Calculations on a Ga dangling bond (backed by three N) with added Cl near the interface of SiO2 on the polar faces of GaN (0.7 Å into the GaN from interface 1, the Ga face, (0001), of GaN against SiO2) with HSE06 (remark: one site in one model; the passivant also bonds to other atoms; this method missed its lab check) yield an a_iso (35Cl, atom with the most spin, q = +1) of 28.0 MHz.